With r2SCAN+rVV10, without spin-orbit coupling, averaged at 300 K, over all directions, we obtain for AsS3 (I2_13) a mean hole mass of 2.87 mₑ. With r2SCAN+rVV10, averaged at 300 K, we obtain for TlSc3(BO3)4 (R32) a mean hole mass of 5.50 mₑ. With r2SCAN+rVV10, averaged at 300 K, we obtain for MgGeTeO6 (P-31c) a mean hole mass of 5.15 mₑ. Calculations on ordered Mg0.9375Zn0.0625S (Cmm2) with r2SCAN, averaged at 300 K, over all directions yield a mean hole mass of 2.11 mₑ. Calculations on Zn4BeS5 (I-4m2) with r2SCAN, averaged at 300 K, over all directions yield a mean hole mass of 0.72 mₑ. With r2SCAN, without spin-orbit coupling, averaged at 300 K, over all directions, we obtain for ZnBeS2 (Pmn21) a mean hole mass of 0.70 mₑ. Calculations on AgGaSi3H2Br3 (P-1) with r2SCAN, without spin-orbit coupling, averaged at 300 K, over all directions yield a mean hole mass of 0.54 mₑ. Calculations on ZnBe4S5 (P2_1) with r2SCAN, averaged at 300 K, over all directions yield a mean hole mass of 1.09 mₑ. Calculations on Mg2ZnO3 (Immm) with r2SCAN, averaged at 300 K, over all directions yield a mean hole mass of 2.06 mₑ. Calculations on germanium diselenide (Fdd2) with r2SCAN+rVV10, without spin-orbit coupling, averaged at 300 K, over all directions yield a mean hole mass of 5.47 mₑ. Calculations on InVF3 (Pm-3m) with r2SCAN+rVV10, without spin-orbit coupling, averaged at 300 K, over all directions yield a mean hole mass of 31.68 mₑ. With r2SCAN, without spin-orbit coupling, averaged at 300 K, over all directions, we obtain for SrZnO2 (Pnma) a mean hole mass of 2.21 mₑ. With r2SCAN, without spin-orbit coupling, averaged at 300 K, we obtain for MgP2 (P41212) a mean hole mass of 1.61 mₑ. Calculations on LiZnBeAlS4 (Pc) with r2SCAN, averaged at 300 K, over all directions yield a mean hole mass of 1.53 mₑ. Calculations on Cs3K(TeO3)2 (P321) with r2SCAN+rVV10, without spin-orbit coupling, averaged at 300 K, over all directions yield a mean hole mass of 2.76 mₑ. Calculations on KAg2VO4 (I4/mcm) with r2SCAN+rVV10, without spin-orbit coupling, averaged at 300 K, over all directions yield a mean hole mass of 4.18 mₑ. Calculations on B1 quicklime with r2SCAN, averaged at 300 K, over all directions yield a mean hole mass of 1.41 mₑ. Calculations on CaMg2Mn2(CN2)5 (P-1) with r2SCAN+rVV10, without spin-orbit coupling, averaged at 300 K, over all directions yield a mean hole mass of 2.13 mₑ. With r2SCAN, averaged at 300 K, over all directions, we obtain for CuMgBeAlS4 (P2_1/c) a mean hole mass of 2.91 mₑ. Calculations on Al4Ge3Sb4SiO24 (Pmm2) with r2SCAN+rVV10, averaged at 300 K yield a mean hole mass of 1.42 mₑ. With r2SCAN+rVV10, averaged at 300 K, we obtain for GeSbO3(AsO4) (P-1) a mean hole mass of 29.20 mₑ. Calculations on gallium(III) sulfide (P2_1) with r2SCAN+rVV10, without spin-orbit coupling, averaged at 300 K, over all directions yield a mean hole mass of 2.78 mₑ. Calculations on Cu3GaAl8O15 (P1) with r2SCAN, averaged at 300 K, over all directions yield a mean hole mass of 4.49 mₑ. With r2SCAN+rVV10, without spin-orbit coupling, averaged at 300 K, over all directions, we obtain for Mg3In2AlP3Se3 (Pmn2_1) a mean hole mass of 0.51 mₑ.